HSE06 on r2SCAN geometries gives a Ga atom (bonded to 5 O; 3.25 Å from the defect) at an O vacancy holding one H (charge +1; as H on metal; the missing O was bonded to 3 Ga; nearest metals Ga at 1.9 Å, Ga at 2.4 Å, Ga at 2.6 Å, Ga at 3.0 Å and Zn at 3.3 Å) in gallium zinc oxide (amorphous, 2 Ga per 1 Zn) (remark: such values missed their lab check; a learned potential made the glass; includes a lasting rearrangement of the glass) a C_Q(⁷¹Ga) of -10.2 MHz. LAK + Landauer transport gives Mo at the symmetric tilt GB in hcp Ru with boundary plane (101̄3) and tilt axis [12̄10] (substitutional solute on the Ru site, 4.5 atoms nm⁻²) (remark: the same calculation in r2SCAN missed its lab check on pure metals' clean boundaries; may not be converged) an increase in resistance-area product over the clean boundary of 0.084 fΩ m², a specific resistance of 0.402 fΩ m², an average probability of electron reflection of 41.5 % and an area-normalized Landauer conductance of 1.031 ×10¹⁵ S/m². ωB97M-V//ωB97X-D3(BJ) gives the F-loss channel forming InF(NH₂)⁻ in DEA to gaseous InF₂(NH₂) (remark: not checked against measurements) a thermodynamic threshold (T = 0 K) of 2.24 eV. HISS predicts that chlorine interstitial (Cl_i) in a-In-Ga-Zn-O with In:Ga:Zn = 3:1:1 (at a site where it rests at charge -1 as a chloride ion, with Cl bonded to In at 2.60 Å, In at 2.76 Å, In at 2.80 Å, In at 2.91 Å, Fermi level at the conduction band minimum, against ½Cl2) (remark: a learned potential made the glass; not checked against measurements; one site in one model) has a formation energy in charge state -1 of -0.99 eV. r2SCAN meta-GGA predicts that an O atom (bonded to 3 Ga; 3.00 Å from the defect) at an O vacancy holding two H (charge 0; as two H on metals; the missing O was bonded to 1 In and 2 Ga; nearest metals Ga at 2.0 Å, Ga at 2.0 Å, In at 2.4 Å, Zn at 2.9 Å and Zn at 3.0 Å) in amorphous InGaZnO4 (remark: such values missed their lab check; a learned potential made the glass) has a ¹⁷O quadrupole coupling constant (C_Q) of 5.10 MHz and an EFG asymmetry parameter η of 0.44. ωB97M-V//ωB97X-D3(BJ) gives the electron-induced ion-pair dissociation of gaseous PtCl₂(CO)₂ into CO⁺ and PtCl₂(CO)⁻ (remark: not checked against measurements) a thermodynamic threshold (T = 0 K) of 12.76 eV. CCSD(T)//ωB97X-D3(BJ) predicts that ion-pair production in the gas phase (e + Si₂H₅Cl → SiH₃SiHCl⁺ + H⁻ + e) (parent molecule: chlorodisilane) (remark: not checked against measurements) has a thermodynamic threshold (T = 0 K) of 10.42 eV. DD-PBE0 on HSE06 geometries gives Si on the N site in β-Si₃N₄ [P6₃/m] (charge 0, spin 1/2, on the N site with 3 Si at a mean 1.73 Å, about C3h symmetry, nucleus: N with 3 Si at 1.73 Å, 5.78 Å from the atom with the most spin, mean of 2 alike) (remark: this charge is never the stable one) a ¹⁴N isotropic hyperfine coupling constant of 0.55 MHz, a ¹⁴N anisotropic hyperfine constant b (A∥ = a + 2b) of 0.23 MHz, a ¹⁴N nuclear quadrupole coupling constant of -2.31 MHz and a net spin within the atom's Voronoi cell of 0.004 electrons. r2SCAN+rVV10 predicts that Er-doped tetragonal (P42/nmc) ZrO₂ with Er on 6.25% of cation sites and compensating vacancies on 1.56% of O sites (polar-phase (111) in-plane lattice, ε∥ = -2%, this phase in its lowest-energy epitaxial orientation, single quasirandom Zr₃₀Er₂O₆₃ supercell) has an effective coordination number of Er of 7.7, a mean bond distance of Er to its bonded neighbours of 2.302 Å, an effective coordination number of Zr of 6.7, a mean bond distance of Zr to its bonded neighbours of 2.150 Å, an effective coordination number of O of 3.4 and a mean bond distance of O to its bonded neighbours of 2.158 Å. rev-vdW-DF2//r2SCAN+rVV10 gives HfCl4 adsorbed on a full inhibitor layer of bis(dimethylamino)dimethylsilane (bound by SiMe2(NMe2)2 + H* → SiC4H12N* + C2H7N; 2.0 per nm²), less one molecule per cell, on amorphous TiO₂ with 4.1×10¹⁴ OH/cm² (1.46 nm² of surface per supercell) (remark: not checked against measurements; includes a rearrangement of the surface; one patch of a glass that a learned potential made) a molecular adsorption energy, E(surface + molecule) − E(surface) − E(molecule) of -1.52 eV. harmonic transition-state theory on optB88-vdW//rev-vdW-DF2 predicts that the surface reaction Mo(NH₃)(CO)(ads) → Mo(CO)(ads) + NH₃(ads) on Mo/N-terminated β-Mo₂N(001) (remark: the same calculation in rev-vdW-DF2 missed its lab check on barriers; the program warned about an electronic state) has a log10 of the reverse rate constant in s⁻¹ at 300 °C, per site at unit coverages of 4.5. scalar-relativistic Hartree-Fock gives a free pair of neutral iodine and rhenium atoms (lowest state identified, atoms colliding head-on, vs. initial relative kinetic energy) (remark: not checked against measurements) a classical turning point at 300 eV of 1.019 Å, a classical turning point at 1000 eV of 0.758 Å and a classical turning point at 3000 eV of 0.557 Å. scalar-relativistic r2SCAN gives a free pair of neutral zinc and lead atoms (state: lowest found, energy reference: free atoms) (remark: not checked against measurements; lacks spin-orbit coupling, which matters here) an E_int at R = 1.1 Å of 131.1 eV, an E_int at R = 1.2 Å of 82.99 eV, an E_int at R = 1.3 Å of 52.92 eV, an E_int at R = 1.4 Å of 33.94 eV, an E_int at R = 1.5 Å of 21.78 eV and an E_int at R = 1.6 Å of 13.90 eV. transition-state theory on HSE06-D3(BJ)//r2SCAN+rVV10 predicts that the reaction O-H* + HfCl4 → O-HfCl3* + HCl at a full inhibitor layer of pyrrole (bound by pyrrole + OH* → C4H4N* + H2O; 3.3 per nm²), less one molecule per cell, on amorphous HfO2 with 6.7 OH per nm² (1.19 nm² cell, gas at 10 Pa) (remark: not checked against measurements; one patch of a glass that a learned potential made; with estimated vibrations) has a log10(net TOF / s⁻¹) at 150 °C, without competing reactions of -4.5, a log10(net TOF / s⁻¹) at 250 °C, without competing reactions of -1.1 and a log10(net TOF / s⁻¹) at 350 °C, without competing reactions of 1.2. r2SCAN-D4//ωB97X-D3(BJ) predicts that the gas-phase ion-pair formation e⁻ + SiMe2Et → SiMe2⁻ + C2H5⁺ + e⁻ (remark: not checked against measurements) has a thermodynamic threshold (T = 0 K) of 10.22 eV. HSE06 on r2SCAN geometries predicts that slip by 1/6[11-2] on (111) in GaSb [F-43m] (in the glide set, under 3% compressive strain along the plane's normal, counting the work against that constant stress) (remark: not checked against measurements; the cell has little or no gap) has an unstable SFE with out-of-plane relaxation only of 1257 mJ/m² and a generalized stacking fault energy (GSFE) at the end of the slip path, relaxed only normal to the fault plane of 57.2 mJ/m². scalar-relativistic r2SCAN gives a free pair of neutral silicon and gallium atoms (lowest state identified, negative values mean the gallium end is negative) a dipole moment function μ(R) at R = 1.1 Å of 0.17 D, a dipole moment function μ(R) at R = 1.2 Å of 0.31 D, a dipole moment function μ(R) at R = 1.3 Å of 0.47 D, a dipole moment function μ(R) at R = 1.4 Å of 0.63 D, a dipole moment function μ(R) at R = 1.5 Å of 0.79 D and a dipole moment function μ(R) at R = 1.6 Å of 0.92 D. HISS predicts that near-interfacial nitrogen vacancy in the SiO₂/GaN(11̄00) system (distance into GaN from interface 2: 0.6 Å, first coordination shell of 3 Ga and 1 Si) (remark: one site in one model; the defect moves or rebonds away from this site; includes a wider rearrangement of the stack; not converged with the cell's size; the same calculation in HSE06 missed its lab check) has a U_eff (q = +2) of -0.80 eV and a U_eff (q = +1) of 2.37 eV. HSE06 on r2SCAN geometries predicts that an O atom (bonded to 4 In; 3.12 Å from the defect) at an O vacancy (charge +2; the missing O was bonded to 3 In; nearest metals In at 2.4 Å, In at 2.6 Å, In at 2.8 Å, In at 3.8 Å and In at 3.9 Å) in In₂O₃ in the amorphous phase (remark: such values missed their lab check; a learned potential made the glass) has a ¹⁷O quadrupole coupling constant (C_Q) of -4.07 MHz. r2SCAN+rVV10 gives a free-standing (01-11) film of 6 cation layers cut from hexagonal (P-3m1) La2O3 (indexed on a 3.9 × 3.9 × 6.1 Å cell, bare) (remark: not checked against measurements; the k-mesh can miss a band edge) an electron affinity from the bulk CBM, averaged over both surfaces of 1.01 eV. HSE06-D3//r2SCAN+rVV10 predicts that Sn(NMe2)4 adsorbed on α-quartz SiO2(0001) with 9.7 geminal silanols per nm² (coverage 0.70 per nm², reacted: SnC8H26N4 (with H2 from the surface, on O)) (remark: the same calculation in r2SCAN+rVV10 missed its lab check; other products may be lower) has a reactive chemisorption energy, gas-phase reference (negative = exothermic) of -1.76 eV. HSE06 on r2SCAN geometries predicts that the undissociated screw dislocation in InAs [F4̄3m] (Burgers vector 1/2⟨110⟩, line along ⟨110⟩, core structure: shuffle set, in the middle of a six-membered ring, dipole array with cores 21 Å apart) (remark: this method missed its lab check; the cell has little or no gap, so it may not be converged) has an E_HOMO − E_VBM(bulk), with bulk Eg = 0.36 eV of 0.11 eV and a lowest unoccupied state above the bulk valence band maximum, for a bulk band gap of 0.36 eV of 0.27 eV. harmonic transition-state theory on rev-vdW-DF2 predicts that the reaction W(N(CH3)2)* + O* → W(CH3NCH2)* + OH* on W(110) (remark: this method missed its lab check on barriers) has a log10 of the forward rate constant in s⁻¹ at 200 °C, per site at unit coverages of -3.8, a log10 of the forward rate constant in s⁻¹ at 300 °C, per site at unit coverages of -1.0, a log10 of the forward rate constant in s⁻¹ at 400 °C, per site at unit coverages of 1.0 and a log10 of the reverse rate constant in s⁻¹ at 300 °C, per site at unit coverages of 3.7. ωB97X-D3(BJ) predicts that gaseous MgCl(SMe)⁻ (doublet, anion of: chloro(methanethiolato)magnesium) has a r(Mg-Cl) of 2.315 Å, a r(Mg-S) of 2.378 Å and a ∠Cl–Mg–S of 114 °.